First-principles data

crystal  case  method  remark  result
reaction TaCp(NH)(CO)* → TaCpN(CO)* + H* on N-terminated ε-TaN(10-11)  -  harmonic transition-state theory on rev-vdW-DF2  this method missed its lab check on barriers  log10(kf/s⁻¹) at 200 °C 1.8; log10(kf/s⁻¹) at 300 °C 3.8; log10(kf/s⁻¹) at 400 °C 5.2; log10 of the backward rate constant in site⁻¹ s⁻¹ at 300 °C and unit coverages 0.4
the reaction acac* + HCOOH* → Hacac* + HCOO* on Ru(10-11)  Hacac: acetylacetone (enol), acac: acetylacetonate  harmonic transition-state theory on optB88-vdW//rev-vdW-DF2  the same calculation in rev-vdW-DF2 missed its lab check on barriers  log10 of the forward reaction rate per site in s⁻¹ at unit coverages and 200 °C 12.0; log10 of the forward reaction rate per site in s⁻¹ at unit coverages and 300 °C 12.5; log10 of the forward reaction rate per site in s⁻¹ at unit coverages and 400 °C 12.9; log10 of the backward rate constant in site⁻¹ s⁻¹ at 300 °C and unit coverages 9.2
SiCl(CH₃)₂* → SiClCH₃* + CH₃* on Ir(111)  -  harmonic transition-state theory on RPBE//rev-vdW-DF2  -  log10(kf/s⁻¹) at 200 °C 5.3; log10(kf/s⁻¹) at 300 °C 6.5; log10(kf/s⁻¹) at 400 °C 7.3; log10 of the backward rate constant in site⁻¹ s⁻¹ at 300 °C and unit coverages 3.7
the reaction CH2CHCH2* → CH2CHCH* + H* on Rh(211)  -  harmonic transition-state theory on r2SCAN+rVV10//rev-vdW-DF2  the same calculation in rev-vdW-DF2 missed its lab check on barriers; the slab's lower magnetic state isn't used  log10(kf/s⁻¹) at 200 °C 6.4; log10(kf/s⁻¹) at 300 °C 7.4; log10(kf/s⁻¹) at 400 °C 8.1; log10 of the backward rate constant in site⁻¹ s⁻¹ at 300 °C and unit coverages 8.2
Al(C₂H₅)₃* → Al(C₂H₅)₂* + C₂H₅* on the Al/Ni-terminated NiAl(110) surface with 12.8 preadsorbed Al atoms/nm²  surface cell area 0.94 nm²  harmonic transition-state theory on r2SCAN+rVV10//rev-vdW-DF2  the same calculation in rev-vdW-DF2 missed its lab check on clean surfaces' barriers; an adsorbed state may be short-lived; no saddle, as the path falls straight to the products; may be too fast, as any rise to the separated fragments isn't counted  log10(kf/s⁻¹) at 200 °C 12.2; log10(kf/s⁻¹) at 300 °C 12.2; log10(kf/s⁻¹) at 400 °C 12.2
the reaction CH3CH(CH3)NC(CH3)NC(CH3)CH3* → CH3CH(CH3)NC(CH3)NC(CH2)CH3* + H* on Cu(111)  -  harmonic transition-state theory on optB88-vdW//rev-vdW-DF2  the same calculation in rev-vdW-DF2 missed its lab check on barriers  log10(kf/s⁻¹) at 200 °C 9.0; log10(kf/s⁻¹) at 300 °C 9.9; log10(kf/s⁻¹) at 400 °C 10.6; log10 of the backward rate constant in site⁻¹ s⁻¹ at 300 °C and unit coverages 7.8; log10 of the reactive sticking probability at 300 °C -0.7
the reaction Ru(tmm)(CO)3* → Ru(CH2C(CH)CH2)(CO)3* + H* on Al-terminated RuAl(100) precovered with 1.9 tmm per nm²  1.61 nm² cell, tmm: trimethylenemethane  harmonic transition-state theory on r2SCAN+rVV10//rev-vdW-DF2  the same calculation in rev-vdW-DF2 missed its lab check on clean surfaces' barriers; may be too fast, as any rise to the separated fragments isn't counted  log10(kf/s⁻¹) at 200 °C 2.0; log10(kf/s⁻¹) at 300 °C 3.9; log10(kf/s⁻¹) at 400 °C 5.3
elementary step CH₂CH* + * → CH₂C* + H* on NiSi₂(111) with Si termination  -  harmonic transition-state theory on optB88-vdW//rev-vdW-DF2  the same calculation in rev-vdW-DF2 missed its lab check on barriers  log10(kf/s⁻¹) at 200 °C -3.1; log10(kf/s⁻¹) at 300 °C -0.4; log10(kf/s⁻¹) at 400 °C 1.4; log10 of the backward rate constant in site⁻¹ s⁻¹ at 300 °C and unit coverages 5.0
Co(tmeda)Cl₂* + AlH₃* → Co(tmeda)Cl* + AlH₃Cl* on the Al/Co-terminated CoAl(110) surface  tmeda: tetramethylethylenediamine  harmonic transition-state theory on rev-vdW-DF2  this method missed its lab check on barriers; only an estimate, as no saddle converged; further bonds break past the saddle  log10 of the forward reaction rate per site in s⁻¹ at unit coverages and 200 °C 10.7; log10 of the forward reaction rate per site in s⁻¹ at unit coverages and 300 °C 10.9; log10 of the forward reaction rate per site in s⁻¹ at unit coverages and 400 °C 11.1; log10 of the backward rate constant in site⁻¹ s⁻¹ at 300 °C and unit coverages 4.8
the reaction SiBr2I2* → SiBr2I* + I* on Si-terminated Mo3Si(110)  -  harmonic transition-state theory on rev-vdW-DF2  this method missed its lab check on barriers; the barrier may be too low, as DFT didn't follow the whole path; the saddle is mainly another motion than the bond's breaking  log10(kf/s⁻¹) at 200 °C 8.8; log10(kf/s⁻¹) at 300 °C 9.5; log10(kf/s⁻¹) at 400 °C 9.9; log10 of the backward rate constant in site⁻¹ s⁻¹ at 300 °C and unit coverages 4.9; log10 of the reactive sticking probability at 300 °C 0.0
the reaction AlHI2* → AlHI* + I* on Al/Sc-terminated Al3Sc(111)  -  harmonic transition-state theory on r2SCAN+rVV10//rev-vdW-DF2  the same calculation in rev-vdW-DF2 missed its lab check on barriers  log10(kf/s⁻¹) at 200 °C 11.0; log10(kf/s⁻¹) at 300 °C 11.2; log10(kf/s⁻¹) at 400 °C 11.4; log10 of the backward rate constant in site⁻¹ s⁻¹ at 300 °C and unit coverages 9.5; log10 of the reactive sticking probability at 300 °C 0.0
elementary step CH₂OH* → HCHO* + H* on the Si-terminated (011) surface of MnP-type RhSi (axes b < a < c)  -  harmonic transition-state theory on rev-vdW-DF2  this method missed its lab check on barriers  log10(kf/s⁻¹) at 200 °C 6.3; log10(kf/s⁻¹) at 300 °C 7.2; log10(kf/s⁻¹) at 400 °C 7.9; log10 of the backward rate constant in site⁻¹ s⁻¹ at 300 °C and unit coverages 3.5
elementary step Al(C₂H₅)Cl₂* + * → Al(C₂H₅)Cl* + Cl* on Al₃Ti(110) with Al termination  -  harmonic transition-state theory on rev-vdW-DF2  this method missed its lab check on barriers  log10(kf/s⁻¹) at 200 °C 10.7; log10(kf/s⁻¹) at 300 °C 11.0; log10(kf/s⁻¹) at 400 °C 11.3; log10 of the backward rate constant in site⁻¹ s⁻¹ at 300 °C and unit coverages 12.4; log10 of the reactive sticking probability at 300 °C 0.0
the reaction Al(acac)(CH3)* → Al(acac)* + CH3* on Co(0001)  acac: acetylacetonate  harmonic transition-state theory on r2SCAN+rVV10//rev-vdW-DF2  the same calculation in rev-vdW-DF2 missed its lab check on barriers  log10(kf/s⁻¹) at 200 °C 1.8; log10(kf/s⁻¹) at 300 °C 3.7; log10(kf/s⁻¹) at 400 °C 5.0; log10 of the backward rate constant in site⁻¹ s⁻¹ at 300 °C and unit coverages 1.5
the reaction SiH4* → SiH3* + H* on Mo(110) precovered with 10.7 O per nm²  1.12 nm² cell  harmonic transition-state theory on r2SCAN+rVV10//rev-vdW-DF2  the same calculation in rev-vdW-DF2 missed its lab check on clean surfaces' barriers; an adsorbed state may be short-lived; it may split as it lands; the layer has a lower arrangement that the search missed  log10(kf/s⁻¹) at 200 °C 7.1; log10(kf/s⁻¹) at 300 °C 8.0; log10(kf/s⁻¹) at 400 °C 8.6
bimolecular surface step from Al(CH₃CH(CH₂)CH₃)2* + TaCl₅* to Al(CH₃CH(CH₂)CH₃)2Cl* + TaCl₄* on Al₃Ta(110) terminated by Al atoms  -  harmonic transition-state theory on RPBE//rev-vdW-DF2  a lower minimum lies just before the saddle  log10 of the forward reaction rate per site in s⁻¹ at unit coverages and 200 °C 7.9; log10 of the forward reaction rate per site in s⁻¹ at unit coverages and 300 °C 8.6; log10 of the forward reaction rate per site in s⁻¹ at unit coverages and 400 °C 9.1